monoclinic hafnia, tungsten-on-hafnium substitution (W(Hf)), net magnetization 2 μB (q = 0), 3 μB (q = -1) by HSE06 (remark: the host also self-traps holes; such energies were too low in their lab check) -> classical (Franck-Condon) emission energy for radiative hole capture at charge -1 3.52 eV
the reaction P2* → 2 P* on Al/Rh-terminated RhAl(110) by r2SCAN+rVV10//rev-vdW-DF2 (remark: not checked against measurements; an adsorbate's atoms are at most weakly bonded to each other) -> surface reaction energy ΔE, each adsorbate in its own cell 0.15 eV
an isolated pair of neutral He and Cr atoms, lowest electronic state found, relative to the separate atoms by scalar-relativistic PBE0 (remark: not checked against measurements) -> interatomic potential at 0.6 Å 74.98 eV, interatomic potential at 0.7 Å 47.52 eV, interatomic potential at 0.8 Å 30.44 eV, interatomic potential at 0.9 Å 19.56 eV, interatomic potential at 1 Å 12.59 eV, interatomic potential at 1.1 Å 8.175 eV
MoBr4 adsorbed on the Si-terminated (112) surface of tetragonal MoSi2 by detailed balance with unit sticking on RPBE//rev-vdW-DF2 (remark: the same calculation in rev-vdW-DF2 missed its lab check on binding energies) -> log10(k_des/s⁻¹) at 200 °C 4.2, log10(k_des/s⁻¹) at 300 °C 6.6, log10(k_des/s⁻¹) at 400 °C 8.2
the gas-phase oxidative addition CoCp(CO) + CH3OH → CoH(CH3O)Cp(CO) by r2SCAN-D4//ωB97X-D3(BJ) (remark: the same calculation in ωB97M-V missed its lab check on activation energies) -> H(TS) − H(separated reactants) at 298 K on the singlet (S = 0) surface 34.9 kJ mol⁻¹
fcc Al(100) capped with a thin melt-quenched SiO2 layer, layer areal density 40 atoms/nm², average of 2 samples, 128 Å² in-plane cell by r2SCAN (remark: not checked against measurements; a learned potential made the layer) -> k∥-conserving fraction of electron reflection 0.27, interband reflection probability of electrons 0.11
clean (0001) surface of ruthenium, reaction Ru(tmm)(CO)3 → Ru(tmm)(CO)2* + CO* (Ru(tmm)(CO)3 = tricarbonyl(trimethylenemethane)ruthenium) at a full inhibitor layer of bis(dimethylamino)dimethylsilane (bound by SiMe2(NMe2)2 → SiC6H17N2* + ½ H2; 1.9 per nm²), less one molecule per cell,, surface cell area 1.57 nm² by rev-vdW-DF2//r2SCAN+rVV10 (remark: not checked against measurements) -> energy of the adsorbed products relative to the separated reactants -2.90 eV
orthorhombic Hf0.5Zr0.5O2 capacitor with TiN(111) electrodes and an excess of 5.6 oxygen atoms per nm², O atom (bonded to 3 Ti at 2.03 to 2.64 Å and 2 Hf at 2.14 to 2.27 Å; 2.3 Å from the defect's centre; 1.5 Å into the orthorhombic Hf0.5Zr0.5O2 from the electrode's outer plane that the polarization points towards) at F on O's site (2.0 Å into the orthorhombic Hf0.5Zr0.5O2 from the electrode's outer plane that the polarization points towards) in a stack by LAK ΔSCF on r2SCAN geometries (remark: atoms' shifts narrowly missed their lab check; one small model of the interface; the oxide has a head-to-head domain wall; the oxide's binding energies are probably too high) -> O 1s binding energy relative to the Fermi level, calibrated to one measured line 531.29 eV